According to LAK on r2SCAN geometries, a Ga atom (neighbours O at 1.85, 1.91, 1.96 and 2.14 Å; nearest metal Ga at 2.79 Å; 1.73 Å from the defect) with the most spin in its sphere at an O vacancy (charge +1; the missing O was bonded to 2 Ga and 1 Zn; nearest metals Ga at 1.7 Å, Zn at 2.3 Å, Ga at 3.1 Å, Ga at 3.3 Å and Ga at 3.4 Å) in amorphous Ga-Zn oxide (Ga:Zn = 2:1) (remark: not checked against measurements; a learned potential made the glass; it may ionize in a larger cell; the isotropic part lacks core polarization; this form is never the stable one in HSE06) has an A_iso(⁶⁹Ga) of 2962 MHz, a principal ⁶⁹Ga hyperfine coupling constant of smallest magnitude of 2898 MHz, an intermediate-magnitude principal value of the ⁶⁹Ga hyperfine tensor of 2899 MHz and a ⁶⁹Ga HFC tensor principal value of greatest magnitude of 3090 MHz.
At the PBEsol on HSE06 geometries level, a complex of sulfur incorporated on the oxygen sublattice and a vacancy on the oxygen sublattice in beta-gallium oxide (charge state +1, total spin 1/2, O sites with CN = 3 (avg. O–Ga 1.91 Å) and CN = 3 (avg. 1.91 Å), point group ≈ C1) (remark: this charge is never the stable one) shows a summed spin population Σρ(Ga) of 0.55 electrons, a summed spin population Σρ(O) of 0.37 electrons and a summed spin population Σρ(S) of 0.08 electrons.
According to TASK on r2SCAN+rVV10 geometries, a ferroelectric Pca2_1 Hf0.5Zr0.5O2(001) film sandwiched between Ta-terminated TaN(111) electrodes under short-circuit conditions (abrupt-interface monodomain model, ordered alloy 8 cation planes thick, TaN (rock salt) epitaxially strained to the film, P vs. cubic fluorite, added N coverage of 1/2 per outermost cation at the upper interface, P toward the lower interface) (remark: not checked against measurements; an electrode reconstructed) has a normal component of the electric field within the film (negative if directed against the polarisation) of 4.8 MV/cm.
At the r2SCAN with a full core hole level, an O atom (of a hydroxyl; neighbours Ga at 1.94 Å (which has 4 O), Zn at 2.19 Å (5 O), Zn at 2.31 Å (4 O); H at 0.973 Å; 0.97 Å from the defect) at interstitial H (charge +1; as a hydroxyl; nearest metals Zn at 2.4 Å, Ga at 2.5 Å, In at 2.7 Å, Zn at 2.8 Å and Ga at 3.1 Å) in a-InGaZnO (In:Ga:Zn = 2:1:1) (remark: such values missed their lab check; a learned potential made the glass) shows a defect-induced shift of the same atom's O K-edge onset of 1.73 eV and a shift of the intensity-weighted mean energy of the O K-edge absorption vs. the same atom with the defect absent of 0.71 eV.